Simulation summary

Zn2NbVO7 (Ima2)
functional: PBE+U
unit-cell parameter a: 7.095 Å
cell length b: 10.32 Å
cell length c: 7.728 Å

Nb (Im-3m), at 4 GPa
functional: PBEsol
unit-cell parameter a: 3.243 Å
density ρ: 9.043 g/cm3
mean nearest-neighbour distance: 2.809 Å
minimum distance from Nb to its nearest neighbors: 2.809 Å
longest Nb–neighbour distance in the first coordination sphere: 2.809 Å
relative volume change: -2.091 %
experiment: Nb (bcc, Im-3m) at ambient pressure: a = 3.301 Å (298 K), density 8.58 g/cm³